Computed values

formula & space group & functional & remark & result \\
\hline
monoclinic TaMo2O8 & #8 & GW (G0W0 from r2SCAN) & - & computed band gap 1.89 eV \\
ScCo2Ga3 & P6/mmm & r²SCAN & - & energy of formation -0.32 eV per atom \\
monoclinic Ba2GaSe4 & #14 & r2SCAN+rVV10 & - & hole mass (along c) 0.80 m_e; hole mass (along b) 1.7 m_e \\
LaZrNi2As2 & P-3m1 & r²SCAN & - & mean interband ε2 from 800 to 2500 nm 18 \\
hexagonal BaPdO3 & #185 & r²SCAN & - & distance to the next valence band 0.00 eV \\
monoclinic PbMnO3 & #13 & r2SCAN+U+rVV10 & - & net spin moment (with spin-orbit coupling) 3.01 μB per formula unit \\
tetragonal SrLa2AlO & #123 & r2SCAN+rVV10 & - & width of hyperbolic range 0.00 eV; mean interband ε2 from 800 to 2500 nm 26 \\
triclinic V2(PO4)(P2O7) & #2 & r2SCAN+U & - & electron mass (at 13° from b) 15 m_e; electron mass (at 5° from a) 30 m_e \\
monoclinic Rb3Bi2InS6 & #12 & r2SCAN+rVV10 shifted to the HSE06 gap & - & refractive index at long wavelengths 2.58; electronic permittivity 6.68; refractive index at 589 nm 2.82; birefringence at long wavelengths 0.219; birefringence at 589 nm 0.308; onset of direct absorption at 1 per μm 2.96 eV \\
tetragonal NbB2 & #141 & r²SCAN & - & electrons per atom (filled shells, Nb 4d) 4.1; band centre from the Fermi level (filled shells, Nb 4d) -4.66 eV; electrons per atom (filled shells, B 2p) 2.4; band centre from the Fermi level (filled shells, B 2p) -6.13 eV \\
rhombohedral SrZrAs2 & #166 & r2SCAN+rVV10 & metallic, and in good metals electrons carry most of the heat & bulk over shear modulus 1.52; longitudinal sound speed 5.04 km/s; transverse sound speed 2.99 km/s; mean sound speed 3.31 km/s; Debye temperature 338 K; minimum lattice thermal conductivity 0.72 W/(m K) \\
TlReF6 & R-3m & r²SCAN & - & magnetisation 0.17 T \\
cubic Rh3Te4 & #227 & r²SCAN & - & elastic constant (C11) 117 GPa; elastic constant (C12) 96.0 GPa; elastic constant (C44) 26.4 GPa \\
SnTa(PO4)3 & R3c & HSE & - & computed band gap 5.56 eV \\
tetragonal CaCoRuGe2 & #119 & r²SCAN & - & shear modulus 55.9 GPa; Young's modulus 142 GPa; Poisson ratio 0.27; density 6.70 g/cm³; hydrostatic bulk modulus 103 GPa; universal anisotropy index 0.31 \\
Rb2SnAs2 & Ibam & r2SCAN+rVV10 & - & field gradient Vzz (Rb) 4.49 ×10²¹ V/m²; field gradient's asymmetry (Rb) 0.74; quadrupole coupling size (Rb) 14.5 MHz; highest NQR line (Rb) 7.88 MHz; field gradient Vzz (Sn) -0.51 ×10²¹ V/m²; field gradient's asymmetry (Sn) 0.56 \\